With HSE06 on r²SCAN geometries, we obtain for an ordered alloy with Pb on 1 of 16 Si sites in Si (space group Fd-3m) (neutral Si15Pb cell of symmetry F-43m, in shear on (111) along [11-2], other stresses relaxed) (remark: on a coarse k-mesh that may miss the band edges) an E_g at the highest stress reached in r2SCAN (highest filled to lowest empty state, 0 if the impurity supplies carriers) of 0.00 eV.

With HSE06 on r²SCAN geometries, we obtain for an ordered alloy with C on 1 of 8 Al sites in AlN (space group #186) (wurtzite-type, uncharged Al₇CN₈ cell in space group P3m1, [0001] tensile loading with all other stresses relaxed to zero) (remark: on a coarse k-mesh that may miss the band edges) an E_g at the highest stress reached in r2SCAN (highest filled to lowest empty state, 0 if the impurity supplies carriers) of 0.00 eV.